First-principles data

When hexagonal NdNi₅Sn (P6₃/mmc, No. 194) is calculated with r²SCAN, the nearest neighbours (Ni–Ni) is 2.44 Å, the nearest neighbours (Ni–Sn) is 2.58 Å and the nearest neighbours (Nd–Ni) is 2.82 Å.

We ran r²SCAN on tetragonal Ti₂CrCoPt₂Al₂ (P4̄m2, No. 115) and found that its nearest neighbours (Co–Al) is 2.62 Å, its nearest neighbours (Pt–Al) is 2.62 Å, its nearest neighbours (Ti–Cr) is 2.62 Å and its nearest neighbours (Ti–Pt) is 2.62 Å.

When ScTiPt2Cu2Al2 (P-4m2) is calculated with r²SCAN, the nearest neighbours (Pt–Al) is 2.62 Å, the nearest neighbours (Ti–Pt) is 2.62 Å, the nearest neighbours (Cu–Al) is 2.63 Å, the nearest neighbours (Ti–Cu) is 2.63 Å and the nearest neighbours (Sc–Cu) is 2.74 Å.

We ran r²SCAN on tetragonal Mg₂MoRh₅B₂ (P4/mbm, No. 127) and found that its nearest neighbours (Rh–B) is 2.14 Å, its nearest neighbours (Mo–Rh) is 2.64 Å and its nearest neighbours (Mg–B) is 2.71 Å.